DFT results

With r²SCAN, we obtain for the SnPtSc (11-20) surface (P63mc, #186) (slab thickness = 9.0 Å) a N(E) within ~0.2 eV of EF of 0.614 states/eV per atom. With SCAN+rVV10, we obtain for a (010)-cut slab of W3Ta (~9 Å thick ({110} of the parent cubic lattice), outermost Ta replaced by Mo) (remark: doubtful) a N(E) within ~0.2 eV of EF of 0.664 states/eV per atom. With HSEsol, we obtain for the Ag2Au4Pd5 (010) surface (P-1, #2) (slab thickness = 4.8 Å) (remark: doubtful) a N(E) within ~0.2 eV of EF of 0.390 states/eV per atom. With r2SCAN+D3(BJ), we obtain for a 2D sheet of NpOI (P4/nmm, #129) (2-layer) (remark: doubtful) a N(E) within ~0.2 eV of EF of 1.032 states/eV per atom and a DOS spin polarization near EF of 100 %.